At the PBEsol level, an Al_Sn center in tetragonal tin selenide (space group I4/m) (1 of 12 replaced) shows a substitution energy E_sub of -0.2 eV. At the PBEsol level, Pd substituting for Ag in PtAgCu2 (space group P4/mmm) (1 in 8) shows a substitution energy E_sub of -0.3 eV. At the PET-MAD-S 1.6+D3(BJ) (machine-learned potential) level, a Pb_Sr center (site 2 of 2) in orthorhombic Ba3Sr4O7 (space group Immm) (1 of 8 replaced) shows a substitution energy E_sub of 3.7 eV. At the optPBE-vdW level, a Sr_La center in cubic LaCu4In (space group F-43m) (1 of 4 replaced) shows a substitution energy E_sub of 0.7 eV.